1. amorphous InGaZnO4 of low density (5.24 g/cm³), O atom (bonded to 2 In and 1 Ga at 1.84 to 2.14 Å), defect-free, quenched sample 1: r²SCAN with semicore states (remark: such values missed their lab check; a learned potential made the glass; the sign means little, as η is near 1) C_Q(¹⁷O) 4.52 MHz
2. Ru(CO)3/Ru(0001): optB88-vdW//rev-vdW-DF2 (remark: the same calculation in rev-vdW-DF2 missed its lab check) formation energy (reference phases: Ru(s), CH4(g), H2O(g), H2(g)) 3.43 eV
3. symmetric Σ5 [001] tilt grain boundary on the (310) plane of CsCl-type NiAl containing S in place of Ni, 3.86 solute atoms per nm²: PBEsol + Landauer transport (remark: the same calculation in r2SCAN missed its lab check on pure metals' clean boundaries; may not be converged) impurity-induced excess boundary resistance (resistance × area) 0.698 fΩ m², specific resistance 1.25 fΩ m², mean electron reflection probability 55.8 %, Landauer conductance per unit cross-sectional area 0.4447 ×10¹⁵ S/m²
4. the gas-phase dissociation GeFI3⁺ → GeI3 + F⁺: ωB97M-V//ωB97X-D3(BJ) (remark: not checked against measurements) 0 K dissociation energy 12.68 eV